Crystal; Symmetry; Method; Remark; Result
AgLa₂Zr; #123; r2SCAN; -; "real part of the dielectric constant at a wavelength of 633 nm -12; imaginary dielectric function ε2(633 nm) 19"
RuSiTi; #189; r2SCAN; -; "minimum ruthenium–silicon bond distance d_min 2.40 Å; minimum titanium–silicon bond distance d_min 2.62 Å"
Cs3LaAc2Te6; C2/m; r2SCAN+rVV10; -; "b-axis hole mass mh,b 0.70 m₀; hole effective mass along [100] 0.70 m₀; hole effective mass perpendicular to the ab plane 2.8 m₀"
F₁₀OReSb; #65; r2SCAN+rVV10; -; "hole effective mass along [100] 14 m₀; c-axis hole mass mh,c 25 m₀"
HfLi₂S₆Sc₂; #12; r2SCAN shifted to the HSE06 gap; -; "calculated offset of the absorption onset above the band gap 0.96 eV; direct-transition absorption onset at α = 10 × 10⁴ cm⁻¹ 3.41 eV; optical absorption coefficient for vertical transitions at a wavelength of 589 nm 0.00 per μm; ideal solar cell efficiency η (thickness L = 0.5 μm, direct absorption) 1.7 %"
Ir₇V; #225; r2SCAN; -; "unscreened intraband plasma energy 7.53 eV; Q_LSP (−ε′/ε″) at 633 nm 0.36; fraction of incident sunlight absorbed by an opaque specimen 25 %; visible light transmission (VLT) through a 10 nm film 9 %; average imaginary part of the interband relative permittivity (800–2500 nm) 73"
Cl₆CrNiTl; #149; r2SCAN+U+rVV10; -; splitting between the top valence band and the next same-spin band 0.27 eV
CuF₈Zn₂; #12; r2SCAN; -; "average atomic basin volume of copper from Bader analysis 6.7 Å³; average atomic basin volume of zinc from Bader analysis 8.2 Å³; average atomic basin volume of fluorine from Bader analysis 12.5 Å³"
Na4TlCe3S8; R-3m; r2SCAN; -; "Ce spin moment magnitude (with SOC) 0.74 Bohr magnetons; net spin moment with SOC 0.71 μB per formula unit"
Au₂F₈Ni; #14; r2SCAN+U; -; net spin moment 0.0 μ_B/atom
Cu₂O₆RhTe; #2; r2SCAN+U; -; "rhodium electric field gradient (Vzz) 5.42 ×10²¹ V/m²; asymmetry parameter of the electric field gradient at Rh 0.50; tellurium electric field gradient (Vzz) 10.6 ×10²¹ V/m²; asymmetry parameter of the electric field gradient at Te 0.93"
N₃Sr₃V; #176; r2SCAN shifted to the HSE06 gap; -; "calculated offset of the absorption onset above the band gap 0.48 eV; direct-transition absorption onset at α = 10 × 10⁴ cm⁻¹ 1.65 eV; optical absorption coefficient for vertical transitions at a wavelength of 589 nm 6.3 per μm; ideal solar cell efficiency η (thickness L = 0.5 μm, direct absorption) 18.9 %"
BaPd₃Sn₂; #183; r2SCAN; -; atomic volume 23 Å3/atom
HMg₂NaO₇Se₂; #62; r2SCAN; -; "elastic modulus c44 24.4 GPa; elastic modulus c55 36.3 GPa; elastic modulus c66 10.7 GPa"
F₃GaH₃N; #39; r2SCAN+rVV10; -; "b-axis hole mass mh,b 6.1 m₀; hole effective mass along [100] 7.6 m₀; c-axis hole mass mh,c 9.4 m₀"
AgCuGaMg₃Y₃; #174; r2SCAN; metallic, and in good metals electrons carry most of the heat; "ratio of bulk to shear moduli (K/G) 2.09; longitudinal acoustic velocity 4.66 km/s; transverse wave speed cT 2.52 km/s; mean sound speed 2.81 km/s; θ_Debye 297 K; minimum phonon thermal conductivity 0.68 W m⁻¹ K⁻¹"